harmonic transition-state theory on rev-vdW-DF2 gives the reaction Al(iPr-amd)(CH3)2* → Al(CH3)2* + iPr-amd* on Al-terminated θ-CuAl2(001) (iPr-amd: N,N'-diisopropylacetamidinate) (remark: this method missed its lab check on barriers) a log10 of the reaction probability per collision from the gas (300 °C) of -1.9. harmonic transition-state theory on RPBE//rev-vdW-DF2 predicts that the reaction Si2Cl6* → SiCl2SiCl3* + Cl* on Ni-terminated δ-Ni2Si(100) (axes b < a < c) precovered with 3.8 CO per nm² (slab cell with a surface area of 1.05 nm²) (remark: the layer rearranges into a higher form than its reference, and a lower one may exist; any barrier to entering the layer is left out; DFT didn't follow the whole path; may be too fast, as any rise to the separated fragments isn't counted) has a log10 of the reaction probability per collision from the gas (300 °C, if the layer doesn't block it) of -20.3. harmonic transition-state theory on optB88-vdW//rev-vdW-DF2 gives the reaction NiCp(NO)* → Ni(cyclo[CCHCHCHCH])(NO)* + H* on Ni/Si-terminated NiSi(111) precovered with 4.3 I per nm² (slab cell with a surface area of 1.16 nm²) (remark: the same calculation in rev-vdW-DF2 missed its lab check on clean surfaces' barriers; the barrier may be too high, as the path starts above the reactants' lowest state; the layer rearranges into a higher form than its reference, and a lower one may exist; may be too fast, as any rise to the separated fragments isn't counted) a log10 of the reaction probability per collision from the gas (300 °C, if the layer doesn't block it) of -4.1. harmonic transition-state theory on RPBE//rev-vdW-DF2 predicts that decomposition of Si3H8* to SiH3SiH2* + SiH3* on t-WSi2(112) with Si termination and a precoverage of 6.4 Br/nm² (slab cell with a surface area of 1.24 nm²) (remark: the layer has a lower arrangement that the search missed; the surface itself rearranges; the layer rearranges into a higher form than its reference, and a lower one may exist; DFT didn't follow the whole path) has a log10 of the reaction probability per collision from the gas (300 °C, if the layer doesn't block it) of -35.2. harmonic transition-state theory on optB88-vdW//rev-vdW-DF2 predicts that the reaction MoO2F2* → MoOF2* + O* on Mo(110) precovered with 14.3 Al per nm² (1.12 nm² cell) (remark: the same calculation in rev-vdW-DF2 missed its lab check on clean surfaces' barriers; may be too fast, as any rise to the separated fragments isn't counted) has a log10 of the reaction probability per collision from the gas (300 °C) of 0.0. harmonic transition-state theory on optB88-vdW//rev-vdW-DF2 gives the surface reaction HCHO* → CH2* + O* over Ir(111) at a Me-amd coverage of 2.5 per nm² (1.61 nm² cell, Me-amd: N,N'-dimethylacetamidinate) (remark: the same calculation in rev-vdW-DF2 missed its lab check on clean surfaces' barriers; any barrier to entering the layer is left out) a log10 of the reaction probability per collision from the gas (300 °C, if the layer doesn't block it) of -3.9. harmonic transition-state theory on optB88-vdW//rev-vdW-DF2 predicts that the elementary step Rh(CH2CHCH2)(CO)2* → Rh(CH2CHCH)(CO)2* + H* on O-covered Rh(111) with 7.9 preadsorbed O atoms per nm² (slab cell with a surface area of 1.01 nm²) (remark: the same calculation in rev-vdW-DF2 missed its lab check on clean surfaces' barriers; the barrier may be too high, as the path starts above the reactants' lowest state; the layer rearranges into a higher form than its reference, and a lower one may exist; the search may have missed a lower arrangement of the layer; may be too fast, as any rise to the separated fragments isn't counted) has a log10 of the reaction probability per collision from the gas (300 °C, if the layer doesn't block it) of -1.7. harmonic transition-state theory on rev-vdW-DF2 predicts that SiH2Cl2* dissociation into SiHCl2* and H* on Si-terminated TaSi2(10-12) with 15.7 preadsorbed F atoms per nm² (slab cell with a surface area of 1.53 nm²) (remark: this method missed its lab check on clean surfaces' barriers; the layer has a lower arrangement that the search missed; the surface itself rearranges; counts from the reactant's rearranged layer; the search may have missed a lower arrangement of the layer; may include a further rebuilding of the surface) has a log10 of the reaction probability per collision from the gas (300 °C, if the layer doesn't block it) of -16.3. harmonic transition-state theory on optB88-vdW//rev-vdW-DF2 predicts that HF* → F* + H* on Al-terminated Al3Ti(110) with 15.0 F/nm² preadsorbed (slab cell with a surface area of 1.4 nm²) (remark: the same calculation in rev-vdW-DF2 missed its lab check on clean surfaces' barriers; the layer has a lower arrangement that the search missed; the barrier may be too high, as the path starts above the reactants' lowest state; the surface itself rearranges; counts from the reactant's rearranged layer; the top may be too high, as its layer is in a higher form than the reactant's; may include a further rebuilding of the surface; a lower path, on which other bonds change too, may exist; the saddle is mainly another motion than the bond's breaking) has a log10 of the reaction probability per collision from the gas (300 °C, if the layer doesn't block it) of -14.3. harmonic transition-state theory on RPBE//rev-vdW-DF2 predicts that the reaction Ni(iPr-amd)2* → Ni(iPr-amd)* + iPr-amd* on Al/Ni-terminated NiAl(110) precovered with 8.5 H per nm² (1.64 nm² cell, iPr-amd: N,N'-diisopropylacetamidinate) (remark: the barrier may be far too high, as the path may not begin at the reactant's lowest pose; the surface itself rearranges; any barrier to entering the layer is left out; DFT didn't follow the whole path; may be too fast, as any rise to the separated fragments isn't counted) has a log10 of the reaction probability per collision from the gas (300 °C, if the layer doesn't block it) of -27.6. harmonic transition-state theory on r²SCAN+rVV10//rev-vdW-DF2 predicts that the elementary step IrCl3* → IrCl2* + Cl* on the Si-precovered (7.6 per nm²) Si-terminated IrSi(011) surface, axes b < a < c (slab cell with a surface area of 1.57 nm²) (remark: the same calculation in rev-vdW-DF2 missed its lab check on clean surfaces' barriers; no saddle, as the path falls straight to the products; may be too fast, as any rise to the separated fragments isn't counted) has a log10 of the reaction probability per collision from the gas (300 °C) of 0.0. harmonic transition-state theory on rev-vdW-DF2 predicts that the reaction N2H4* → NH2NH* + H* on Ru(0001) precovered with 1.3 dmpd per nm² (1.59 nm² cell, dmpd: 2,4-dimethylpentadienyl) (remark: this method missed its lab check on clean surfaces' barriers; any barrier to entering the layer is left out) has a log10 of the reaction probability per collision from the gas (300 °C, if the layer doesn't block it) of 0.0. harmonic transition-state theory on rev-vdW-DF2 gives the MoF5–F bond-breaking step MoF6* → MoF5* + F* on Si-terminated Mo3Si(110) with 5.9 CH3 nm⁻² preadsorbed (slab cell with a surface area of 1.35 nm²) (remark: this method missed its lab check on clean surfaces' barriers; the layer rearranges into a higher form than its reference, and a lower one may exist; any barrier to entering the layer is left out; DFT didn't follow the whole path; may be too fast, as any rise to the separated fragments isn't counted) a log10 of the reaction probability per collision from the gas (300 °C, if the layer doesn't block it) of 0.0. harmonic transition-state theory on RPBE//rev-vdW-DF2 predicts that Si2H6 decomposition (Si2H6* → 2 SiH3*) on Si-terminated (111) C54-TiSi2 predosed with 10.3 CH3 per nm² (slab cell with a surface area of 1.36 nm²) (remark: the layer has a lower arrangement that the search missed; the barrier may be too high, as the path starts above the reactants' lowest state; the surface itself rearranges; the program warned about an electronic state; counts from the reactant's rearranged layer; the top may be too high, as its layer is in a higher form than the reactant's; may include a further rebuilding of the surface; the barrier may be too low, as DFT didn't follow the whole path) has a log10 of the reaction probability per collision from the gas (300 °C, if the layer doesn't block it) of -30.8. harmonic transition-state theory on RPBE//rev-vdW-DF2 gives the dissociation of adsorbed CoH(PF3)4 into adsorbed CoH(PF3)3 and PF3 on Si-terminated CoSi2(111) with 8.1 preadsorbed H atoms per nm² (slab cell with a surface area of 1.49 nm²) (remark: the layer has a lower arrangement that the search missed; only an estimate, as no saddle converged; may be too fast, as any rise to the separated fragments isn't counted) a log10 of the reaction probability per collision from the gas (300 °C, if the layer doesn't block it) of -27.1. harmonic transition-state theory on optB88-vdW//rev-vdW-DF2 predicts that the reaction SiHCl3* → SiHCl2* + Cl* on Si-terminated NbSi2(10-12) precovered with 3.9 CH3O per nm² (1.53 nm² cell) (remark: the same calculation in rev-vdW-DF2 missed its lab check on clean surfaces' barriers; the path may rise further; only an estimate, as no saddle converged; may be too fast, as any rise to the separated fragments isn't counted) has a log10 of the reaction probability per collision from the gas (300 °C, if the layer doesn't block it) of -1.8. harmonic transition-state theory on r²SCAN+rVV10//rev-vdW-DF2 predicts that the reaction Ti(CH3)Cl3* → Ti(CH3)Cl2* + Cl* on Al-terminated γ-TiAl(110) precovered with 6.6 C2H5 per nm² (1.37 nm² cell) (remark: the same calculation in rev-vdW-DF2 missed its lab check on clean surfaces' barriers; the barrier may be far too high, as the path may not begin at the reactant's lowest pose; the surface itself rearranges; the layer rearranges into a higher form than its reference, and a lower one may exist; may include a further rebuilding of the surface; the barrier may be far too high, as the top wasn't joined to the reactant; no saddle, as the path falls straight to the products; the slab's lower magnetic state isn't used; may be too fast, as any rise to the separated fragments isn't counted) has a log10 of the reaction probability per collision from the gas (300 °C, if the layer doesn't block it) of -17.0. harmonic transition-state theory on r²SCAN+rVV10//rev-vdW-DF2 gives Si3H8* scission to SiH3SiHSiH3* + H* on Si-terminated RhSi (011) (MnP structure type, axis convention b < a < c) precovered by 10.1 F nm⁻² (slab cell with a surface area of 1.58 nm²) (remark: the same calculation in rev-vdW-DF2 missed its lab check on clean surfaces' barriers; the layer has a lower arrangement that the search missed; the surface itself rearranges; counts from the reactant's rearranged layer; the top may be too high, as its layer is in a higher form than the reactant's; may include a further rebuilding of the surface; any barrier to entering the layer is left out; DFT didn't follow the whole path) a log10 of the reaction probability per collision from the gas (300 °C, if the layer doesn't block it) of 0.0. harmonic transition-state theory on RPBE//rev-vdW-DF2 predicts that Si2Cl6* dissociation into SiCl2SiCl3* and Cl* on the Si-terminated (112) surface of tetragonal MoSi2 with 12.1 preadsorbed F atoms per nm² (slab cell with a surface area of 1.24 nm²) (remark: the surface itself rearranges; the layer rearranges into a higher form than its reference, and a lower one may exist; may include a further rebuilding of the surface; may be too fast, as any rise to the separated fragments isn't counted) has a log10 of the reaction probability per collision from the gas (300 °C, if the layer doesn't block it) of -62.1. harmonic transition-state theory on rev-vdW-DF2 gives the reaction CoCp2* → Co(Cp)* + (Cp)* on Co/Si-terminated CoSi(100) precovered with 10.2 H per nm² (slab cell with a surface area of 1.56 nm²) (remark: this method missed its lab check on clean surfaces' barriers; a lower path may have been missed; DFT didn't follow the whole path; may be too fast, as any rise to the separated fragments isn't counted) a log10 of the reaction probability per collision from the gas (300 °C, if the layer doesn't block it) of -8.1.